When a surface Ti atom (bonded to 8 Si, and to N and Zr of the adsorbate; 0.2 Å above the adsorbate-free surface's top heavy atom) beside reacted ZrCp(NMe2)3 (split into C9H17N2Zr (on Si and Ti) and C2H6N (on Ti)) on clean (001) face of TiSi2 in the C54 structure (coverage 0.64 × 10¹⁴ cm⁻²) is calculated with r2SCAN ΔSCF on r2SCAN+rVV10 geometries (remark: its lab check passed, but had no case like this; the thin slab distorts; the surface is metastable, as it has a lower form; its calibration, in a metal, may not carry over; other products may be lower), the binding energy of the Ti 2p3/2 photoemission line (zero at the Fermi level, calibrated using one measured line) is 454.29 eV.
We ran PBEsol ΔSCF on r2SCAN+rVV10 geometries on a surface Ti atom (bonded to 5 N, and to Cl of the adsorbate; level with the adsorbate-free surface's top heavy atom; one of 3 alike) beside intact adsorbed InCl3 on clean TiN(100) (coverage 0.86 × 10¹⁴ cm⁻²) (remark: its lab check passed, but had no case like this; partly dissociated, with a bond stretched by over 18%; its calibration, in a metal, may not carry over) and found that its binding energy of the Ti 2p3/2 photoemission line (zero at the Fermi level, calibrated using one measured line) is 455.08 eV.
We ran r2SCAN ΔSCF on r2SCAN+rVV10 geometries on a surface Ti atom (bonded to 6 O; 1.5 Å below the adsorbate-free surface's top heavy atom) beside intact adsorbed trisilylamine on OH-terminated anatase TiO2(001) (4.7 terminal OH nm⁻²) (coverage 0.78 × 10¹⁴ cm⁻²) (remark: its lab check passed, but had no case like this; the real surface's full reconstruction is left out; its calibration, in a metal, may not carry over; less sure, as electrons probably drifted into a level that the hole pulls down; less sure for a transition metal in a compound) and found that its BE(Ti 2p3/2) relative to E_vac of the surface prior to adsorption (single-line experimental calibration) is 463.31 eV.